Calculated properties

Task: estimate the PBE+D3 result for the (11-20) facet of H2Cd2O2BrCl (#156) (t_film = 9.2 Å) (remark: doubtful: it includes the strain energy of another functional's geometry).
Answer: surface energy 0.6 J/m²

Q: What does SevenNet-l3i5 (machine-learned potential) give for the (010) facet of Ag2CuAl2 (#71) (t_film = 7.8 Å)?
A: The surface energy is 1.1 J/m².

Task: estimate the DFT-r2SCAN result for the (110) surface of WMo2 (I4/mmm) (6.7 Å film).
Answer: surface energy 3.3 J/m²

Task: estimate the DFT-r2SCAN result for the (11-20) surface of Pt2NiCuAl5 (P3m1) (6.1 Å film) (remark: doubtful: it includes the strain energy of another functional's geometry).
Answer: surface energy 1.4 J/m²

Task: estimate the PET-OMat-S+D3(BJ) (machine-learned potential) result for the (010) surface of Ga3AlP2As2 (Cm) (9.8 Å film).
Answer: surface energy 0.9 J/m²

Q: What does WC give for the (111) facet of W3Ag (#221) (t_film = 9.2 Å) (remark: doubtful: it includes the strain energy of another functional's geometry)?
A: The surface energy is 2.7 J/m².

Task: estimate the r2SCAN+rVV10 result for the (11-20) surface of PtNiSi (P3m1) (3.9 Å film) (remark: doubtful: it includes the strain energy of another functional's geometry).
Answer: surface energy 2.1 J/m²

Task: estimate the DFT-r2SCAN result for the (110) surface of tetragonal CrB (I41/amd) (4.1 Å film).
Answer: surface energy 3.0 J/m²